formula	symmetry	system	theory	DOS within ~0.2 eV of E_F [states/eV per atom]
tetragonal ScAuHg	P4/mmm, #123	using the ScAuAg cell parameters	TM	0.451